Simulation summary

1. IrNi4Ti5 (P4/mmm): r²SCAN mean ε2 over 800–2500 nm (interband only, no Drude term) 42
2. Ru2ZrHf3 (P4/mmm): r²SCAN reflectivity (450 nm) 52 %, reflectivity (550 nm) 54 %, reflectivity (633 nm) 57 %, reflectivity (650 nm) 57 %
3. Pd12FeMn3 (P4/mmm): r²SCAN heat of formation -0.31 eV atom⁻¹
4. Cu3Zn2Ga (Cmmm): r²SCAN σ_abs/V for a small spherical nanoparticle in water at λ = 400–700 nm 16 μm²/μm³, σ_abs/V for a small spherical nanoparticle in water at λ = 700–1350 nm 3.2 μm²/μm³